Calculated properties

Crystal & Space group & Functional & Remark & Lowest zone-centre optic mode frequency (negative when imaginary) [1/cm] \\
\hline
MgTiO3 & P-1 & PBEsol & - & 138.1 \\
Cu$_2$CdSiS$_2$Te$_2$ & Fmm2 & PET-OMat-S (machine-learned potential) & - & 36.04 \\
Ca$_2$AuGe$_2$ & C2/m & PET-MAD-S 1.6 (machine-learned potential) & - & 50.00 \\
Ca2IrPdZn & Imm2 & PET-MAD-S 1.6 (machine-learned potential) & - & 104.2 \\
TiPtO$_4$ & I4$_1$md & MACE-MPA-0+D3(BJ) (machine-learned potential) & - & 98.23 \\
RuPt$_2$Au & R$\bar{3}$m & PBEsol & - & 50.38 \\
CuZn$_2$Al & Pmmn & PBEsol & - & 74.28 \\
Ti2Mo3Si4 & P21/c & PBEsol & - & 111.1 \\
YTi$_2$Al$_4$ & I4/mmm & PET-OMat-S (machine-learned potential) & - & 128.2 \\
CsMnVCl$_6$ & P312 & MACE-MPA-0 (machine-learned potential) & - & 42.59 \\
Ni6Zn2N & Fm-3m & PET-OMat-S (machine-learned potential) & - & 109.2 \\
Ba$_4$Sr$_2$Ca$_3$ & C2/m & PET-OMat-S (machine-learned potential) & - & 33.02 \\
Nb$_4$NiAs & P4/mcc & MACE-MPA-0 (machine-learned potential) & - & 97.68 \\
InGa$_4$NAs$_4$ & Cm & PET-OMAD-S (machine-learned potential) & - & 47.67 \\
YAu$_6$Al & C2/m & PBEsol & - & 52.65 \\
BiSO$_3$F & P2$_1$/m & PBEsol & - & 32.46 \\
MnIr$_4$ & I4/m & SevenNet-l3i5 (machine-learned potential) & not the ground state & 96.11 \\
MgIrGe & P$\bar{6}$2m & PBEsol & - & 87.36 \\
FeCo$_2$Ni$_4$ & R3m & EAM (force field) & - & 56.65 \\
TiIr2Ga & I4/mmm & PBEsol & - & 117.2 \\
Y$_3$PtIn$_3$Sn$_2$ & P$\bar{6}$2m & PBEsol & - & 71.10 \\
HgZn$_3$SSe$_3$ & Cm & PET-MAD-S 1.6 (machine-learned potential) & - & 27.98 \\
Cs$_2$OsO$_2$F$_4$ & C2/m & PBEsol & - & 51.25 \\
Hf3RhCo2Al3 & P-62m & PBEsol & - & 98.64 \\